Calculated properties

According to r²SCAN, B3N2P [#119] has a formation enthalpy of -0.55 eV/atom.
At the DFT-LDA level, Sr2GeO4 [#139] shows a me* of 0.39 m₀.